DFT results

When GaPt2Zr2Sb [I-42d] (pressurized to 2 GPa) is calculated with DFT-HSE06, the lattice constant a is 6.246 Å, the lattice constant c is 12.48 Å, the density is 10.43 g/cm³, the mean distance to the nearest neighbour is 2.669 Å, the shortest distance from Ga to its first shell of neighbours is 2.690 Å and the longest distance from Ga to its first shell of neighbours is 2.690 Å. When Mn3CrHf2 [R-3m] (+1.5% uniaxial deformation along [1-100]) is calculated with DFT-r2SCAN (remark: doubtful), the lattice constant a is 5.246 Å, the lattice constant c is 11.97 Å, the density is 10.10 g/cm³, the mean distance to the nearest neighbour is 2.638 Å, the shortest distance from Hf to its first shell of neighbours is 2.914 Å and the longest distance from Hf to its first shell of neighbours is 3.201 Å. We ran DFT-PBEsol on CdMgGe2P4 [I-4] and found that its bulk modulus is 71 GPa. We ran PET-OMat-S (machine-learned potential) on PtV2C [R3m] and found that its formation energy is -0.58 eV per atom. We ran PET-OMat-S (machine-learned potential) on CdZn3Be2Se2Te4 [C2] (uniaxial ε_[100] = +2%, ε_⊥ = 0) and found that its energy relative to the unstrained cell is 2.253 meV/atom and its uniaxial stress, positive in tension is 1.378 GPa. When SnSi3 [P-6m2] is calculated with M06-SX, the density of states within about 0.2 eV of the Fermi level is 0.064 states/eV per atom. When Rh3NiGa2 [Cmmm] is calculated with DFT-HSE06, the volume is 13.2 Å³ per atom. When Cs2TeBr3Cl3 [Cm] is calculated with BLYP, the volume is 41.7 Å³ per atom. We ran DFT-PBEsol on RhPtMo2 [Pmm2] and found that its density of states within about 0.2 eV of the Fermi level is 0.566 states/eV per atom, its mean Fermi velocity is 5.289 10⁵ m/s, its shear modulus (Hill average) is 168.4 GPa, its Young's modulus (Hill average) is 426.1 GPa, its Drude plasma energy (mean over directions) is 5.904 eV and its resistivity times mean free path, ρλ (mean over directions) is 8.632 10⁻¹⁶ Ω m². When Ga2PdCaSi [Imm2] is calculated with rSCAN (remark: doubtful: it includes the strain energy of another functional's geometry), the formation energy is -0.61 eV per atom. When Hg4PbSe4Te [I-4m2] (at the lattice parameters of CdHg4Se4Te) is calculated with DFT-HSE06, the calculated band gap is 0.62 eV. When GaInK2H4 [Amm2] is calculated with DFT-HSE06 (remark: doubtful: two programs disagree under PBEsol), the volume is 20.4 Å³ per atom. We ran DFT-HSE06 on In3Ga4P4As3 [R3m] and found that its calculated smallest direct gap is 0.768 eV and its hole mass (harmonic mean over directions) is 0.199 m_e. We ran r²SCAN+rVV10 on Mo2AgLaO8 [I-4] and found that its electron effective mass is 1.61 electron masses. We ran HISS on Al3MoTi4 [I4/mmm] and found that its density of states within about 0.2 eV of the Fermi level is 0.540 states/eV per atom. We ran DFT-PBEsol on TiLa2PbO6 [R-3] and found that its volume is 14.7 Å³ per atom.